First-principles data

crystal & symmetry & theory & Ga–neighbour distance averaged over the 6 closest atoms [Å] \\
\hline
Sr4Pd8In3Ga & Fmm2 & DFT-r2SCAN & 2.582 \\